Calculated properties

With GGA-PBEsol, we obtain for BiGaO3 [No. 54] (remark: without LO-TO splitting) a highest Γ-point phonon frequency of 704 cm-1. Calculations on Cs2MoOF5 [No. 107] with GGA-PBEsol yield a maximum spin magnetic moment on a single atom of 0.505 μB. With PET-OMat-S (machine-learned potential), we obtain for PtTiCu2 [No. 65] (remark: without LO-TO splitting) a highest Γ-point phonon frequency of 241 cm-1. Calculations on Al2Ga3P4Sb [R3m] with GGA-PBEsol (remark: without LO-TO splitting) yield a highest Γ-point phonon frequency of 432 cm-1. Calculations on TaRh2Al [I4/mmm] with MACE-MPA-0 (machine-learned potential) (remark: without LO-TO splitting) yield a highest Γ-point phonon frequency of 266 cm-1. Calculations on Al3BP3As [No. 25] with MACE-MPA-0 (machine-learned potential) yield a volume per atom of 18.9 Å³ per atom. With SOGGA, we obtain for Cu2HgSiSTe2Se [No. 8] (+3.6% shear strain between [001] and [010]) a strain energy of 2.361 meV per atom and a τ_shear of 0.892 GPa. Calculations on In4Sn [No. 12] (+0.75% biaxial strain in the (001) plane) with HSE yield a volume per atom of 27.1 Å³ per atom. With r²SCAN, we obtain for HfPt2Se4Te2 [No. 164] (remark: doubtful) a D(E) averaged from about 0.2 eV below to about 0.2 eV above EF of 0.275 states/eV per atom. Calculations on PdAgO2 [Pmmm] (+2% biaxial strain in the (001) plane, other dimensions held) with MACE-MPA-0 (machine-learned potential) yield a strain energy of 7.685 meV per atom and a mean in-plane stress σ∥ (positive = tensile) of 4.179 GPa. With HSE, we obtain for half-Heusler NbIrSn an electron band mass of 0.26 mₑ. Calculations on Zn2SnTe2Se2 [No. 3] with HSE (remark: doubtful) yield an electron band mass of 0.25 mₑ.